Calculated properties

1. hydroxylated bixbyite In2O3(111), with 3.4 bridging OH per nm², after replacing 2.3 OH per nm² by Cl, 1.78 nm² cell: r2SCAN+rVV10 E_VBM − E_vac of the slab -7.08 eV, lowest unoccupied state of the slab, referenced to the vacuum level -5.21 eV